## Ti3Rh in Pm-3n
r2SCAN+D3(BJ)-ATM results
formation energy: -0.44 eV per atom

## Ti2MnB2 in Cmmm
DFT-r2SCAN results
formation energy: -0.72 eV per atom